Computed values

- cubic La2O3 (space group Ia-3), interstitial O: r²SCAN with HSE06 band edges charge-state transition level (2+/1+) referenced to the VBM 0.10 eV
- LaMg3Bi3 (space group #148), Bi-site vacancy: HSE06 hybrid DFT (remark: further charges may be stable) charge-state transition level (1+/0) referenced to the VBM 0.78 eV, charge-state transition level (1+/0) under the CBM 0.26 eV
- R-Nb2O5 (space group C2/m), Cr on Nb's site: r²SCAN with HSE06 band edges charge-state transition level (1+/0) referenced to the VBM 1.14 eV, charge-state transition level (1+/0) under the CBM 2.58 eV
- zinc-blende GeSi (space group F-43m), Cr on Ge's site: HSE06 hybrid DFT charge-state transition level (0/1−) referenced to the VBM 0.59 eV, charge-state transition level (0/1−) under the CBM 0.51 eV
- Cu2CdSiTe2Se2 (space group #42), In incorporated on the Cd sublattice: DD-RSH-CAM charge-state transition level (1+/0) referenced to the VBM 1.17 eV, charge-state transition level (1+/0) under the CBM 0.28 eV, charge-state transition level (0/1−) referenced to the VBM 1.21 eV, charge-state transition level (0/1−) under the CBM 0.24 eV
- MgSeO4 (space group #63), Cr incorporated on the Mg sublattice: r²SCAN with HSE06 band edges (remark: further charges may be stable) charge-state transition level (0/2−) referenced to the VBM 4.16 eV, charge-state transition level (0/2−) under the CBM 1.18 eV
- ordered BeGe0.5Si0.5As2 (space group #82), As-site vacancy: DD-RSH-CAM charge-state transition level (1+/0) referenced to the VBM 0.36 eV, charge-state transition level (1+/0) under the CBM 0.92 eV, charge-state transition level (0/1−) referenced to the VBM 0.92 eV, charge-state transition level (0/1−) under the CBM 0.37 eV
- alpha-Ge, divacancy: r2SCAN meta-GGA charge-state transition level (3−/4−) referenced to the VBM 0.48 eV
- TlDySe2 (space group #166), Tl on the Se site: HSE06 hybrid DFT (remark: further charges may be stable; 4f levels left out) charge-state transition level (0/1−) referenced to the VBM 0.99 eV, charge-state transition level (0/1−) under the CBM 0.71 eV, charge-state transition level (1−/2−) referenced to the VBM 1.08 eV, charge-state transition level (1−/2−) under the CBM 0.62 eV, charge-state transition level (2−/3−) referenced to the VBM 1.28 eV, charge-state transition level (2−/3−) under the CBM 0.42 eV
- ilmenite-type ZnGeO3 (space group R-3), Zn vacancy: HSE06 hybrid DFT (remark: further charges may be stable) charge-state transition level (3+/2+) referenced to the VBM 0.72 eV
- ScTaO4 (space group #30), W incorporated on the Ta sublattice: r²SCAN with HSE06 band edges (remark: further charges may be stable) charge-state transition level (1+/0) referenced to the VBM 3.83 eV, charge-state transition level (1+/0) under the CBM 1.41 eV, charge-state transition level (0/1−) referenced to the VBM 4.51 eV, charge-state transition level (0/1−) under the CBM 0.73 eV, charge-state transition level (1−/2−) referenced to the VBM 4.81 eV, charge-state transition level (1−/2−) under the CBM 0.43 eV
- Ba2ScO3F (space group #107), Sc-site vacancy: HSE06 hybrid DFT charge-state transition level (3+/1+) referenced to the VBM 0.63 eV
- cinnabar (HgS), S-site vacancy: DD-RSH-CAM (remark: further charges may be stable) charge-state transition level (2+/0) referenced to the VBM 1.00 eV, charge-state transition level (2+/0) under the CBM 1.36 eV
- Sc6WO12 (space group #148), W on the Sc site: r²SCAN with HSE06 band edges charge-state transition level (3+/2+) referenced to the VBM 3.48 eV, charge-state transition level (3+/2+) under the CBM 1.18 eV, charge-state transition level (2+/1+) referenced to the VBM 3.62 eV, charge-state transition level (2+/1+) under the CBM 1.04 eV, charge-state transition level (1+/0) referenced to the VBM 4.19 eV, charge-state transition level (1+/0) under the CBM 0.47 eV
- Rb5LiO2Te (space group P4/mmm), Te on O's site: r²SCAN+rVV10 with HSE06 band edges charge-state transition level (1+/0) referenced to the VBM 0.51 eV
- Ba2LaAg5S6 (space group C2/m), Mn on La's site: r²SCAN with HSE06 band edges charge-state transition level (0/1−) referenced to the VBM 0.40 eV, charge-state transition level (0/1−) under the CBM 1.85 eV